Simulation summary

Formula, Space group, Case, Functional, Remark, Result
Ta3Si5, P4/mmm, -, PET-OMAD-S (machine-learned potential), -, lowest zone-center optical phonon frequency (negative if imaginary) 52.06 1/cm
AlGaN2, P3m1, -2% biaxial strain in the (11-20) plane, PET-MAD-S 1.6 (machine-learned potential), -, lowest zone-center optical phonon frequency (negative if imaginary) 189.6 1/cm
GaAl3N4, P3m1, +1.5% biaxial strain in the (0001) plane, PBEsol, -, lowest zone-center optical phonon frequency (negative if imaginary) 134.1 1/cm; mean high-frequency relative permittivity 4.893
MnRu3, P4/mmm, -, PET-OMat-S (machine-learned potential), -, lowest zone-center optical phonon frequency (negative if imaginary) 118.0 1/cm
Hf3ZrO8, P-42m, +2% biaxial strain in the (001) plane, PBEsol, doubtful, lowest zone-center optical phonon frequency (negative if imaginary) 15.11 1/cm
NbMnCoAl, F-43m, -1.5% biaxial strain in the (001) plane, LDA, -, lowest zone-center optical phonon frequency (negative if imaginary) 233.2 1/cm
SnTiN2Cl2, Pmm2, -, PBE+D3(BJ), -, lowest zone-center optical phonon frequency (negative if imaginary) -151.0 1/cm; mean high-frequency relative permittivity 7.074; direction-averaged n(0) 2.660
PbZrO2Se, P4/mmm, at 2.5 GPa, MACE-MPA-0 (machine-learned potential), -, lowest zone-center optical phonon frequency (negative if imaginary) -144.9 1/cm